Crystal; Symmetry; Case; Theory; Remark; Surface formation energy [J/m²]
ScV2B6; P6/mmm; (10-10) surface, 18.1 Å film; HSEsol; doubtful: it includes the strain energy of another functional's geometry; 4.41
Sc6SiTe5; C2/m; (010) facet, film 18.3 angstroms in thickness; DFT-PBEsol; -; 0.69
CuBa2N2; I4/mmm; (100) facet, film 4.0 angstroms in thickness; SevenNet-l3i5 (machine-learned potential); -; 0.41
AlAu; P4/nmm; (100) facet, film 10.6 angstroms in thickness; DFT-PBEsol; -; 1.20